Formula & Space group & System & experimental value & Functional & Remark & Surface energy [J/m²] \\
\hline
Fe5IrB2 & Amm2 & (113) surface & - & r2SCAN meta-GGA & - & 2.6 \\
hexagonal SrMgMo$_3$O$_8$ & P6$_3$mc & (11$\bar{2}$0) slab & - & r2SCAN+U & - & 1.0 \\
orthorhombic CdSc$_2$O$_4$ & Cmcm & (131) slab & - & r2SCAN meta-GGA & - & 1.2 \\
LiVN2 & I-42d & (105) surface & - & r2SCAN meta-GGA & - & 1.9 \\
orthorhombic CsAgCdTe$_2$ & Pnma & (110) slab & - & r2SCAN+rVV10 & perhaps lowered by a distortion & 0.4 \\
tetragonal Sn$_2$Sb & I4$_1$/amd & (101) slab & - & r2SCAN+rVV10 & - & 0.5 \\
Pd4Pt16As5Se11 & P1 & (001) surface & - & r2SCAN meta-GGA & - & 0.8 \\
monoclinic Tl$_2$NiTiO$_6$ & P2$_1$/c & (010) slab & - & r2SCAN meta-GGA & - & 1.0 \\
cubic ZnPt$_3$O$_4$ & P$\bar{4}$3n & (110) slab & - & r2SCAN meta-GGA & - & 1.0 \\
hexagonal Ir$_6$Sn$_5$Bi & P$\bar{6}$2m & (11$\bar{2}$1) slab & - & r2SCAN meta-GGA & - & 1.5 \\
orthorhombic CsIn$_2$Sb$_2$ & Immm & (105) slab & - & r2SCAN+rVV10 & - & 0.3 \\
rock-salt InAs & Fm$\bar{3}$m & (311) slab & InAs (F-43m): surface energy 0.43 J/m² (single crystal, (110) face, indentation) & r2SCAN meta-GGA & - & 0.5 \\
Sr8MnGe & R3m & (10-17) surface & - & r2SCAN meta-GGA & - & 0.5 \\
cubic perovskite SrHfO$_3$ & - & (100) slab & - & r2SCAN meta-GGA & - & 1.3 \\
trigonal BiGe$_2$O$_6$ & P$\bar{3}$1m & (10$\bar{1}$1) slab & - & r2SCAN+rVV10 & - & 1.1 \\
Nb6Bi & P4/nmm & (001) surface & - & r2SCAN meta-GGA & - & 0.1 \\
BaGeTeO6 & P312 & (0001) surface & - & r2SCAN meta-GGA & - & 0.9 \\
ScTiOs2 & Fm-3m & (311) surface & - & GGA-PBEsol & - & 2.8 \\
half-Heusler ScPtSb & - & (331) slab & - & r2SCAN meta-GGA & may be polar & 1.5 \\
monoclinic Tl$_2$Sb$_2$O(PO$_4$)$_2$ & P2$_1$/c & (001) slab & - & r2SCAN meta-GGA & - & 0.2 \\
tetragonal KBa$_3$Hf$_2$Nb$_2$O$_{12}$ & P$\bar{4}$m2 & (001) slab & - & r2SCAN+rVV10 & - & 1.3 \\
tetragonal Mg$_2$HfIr$_2$Cu & P4/mmm & (001) slab & - & r2SCAN meta-GGA & - & 1.3 \\
monoclinic Sn$_3$W$_2$O$_9$ & P2$_1$/c & (101) slab & - & r2SCAN meta-GGA & - & 0.3 \\
Sb3O3(BO3) & P21 & (012) surface & - & r2SCAN+rVV10 & - & 0.2 \\
ScAlTiO5 & Amm2 & (302) surface & - & r2SCAN meta-GGA & - & 1.1 \\
Sc4TiO8 & Amm2 & (011) surface & - & DFT-LDA & - & 1.0 \\
α-V$_2$C & - & (121) slab & - & r2SCAN meta-GGA & - & 3.1 \\
rhombohedral Be$_3$AlPSe$_3$ & R3m & (11$\bar{2}$3) slab & - & r2SCAN meta-GGA & may be polar & 0.9 \\
rhombohedral ScTaBe$_7$ & R$\bar{3}$m & (10$\bar{1}$1) slab & - & r2SCAN meta-GGA & - & 2.5 \\
tetragonal Ti$_3$Mo$_5$Rh$_2$ & P4/mmm & (001) slab & - & r2SCAN meta-GGA & - & 2.4 \\
tetragonal InAl$_2$Sb$_3$ & P$\bar{4}$m2 & (001) slab & - & r2SCAN+rVV10 & - & 0.7 \\
cubic Cu$_6$ZnAl & Fm$\bar{3}$m & (100) slab & - & r2SCAN meta-GGA & - & 1.7 \\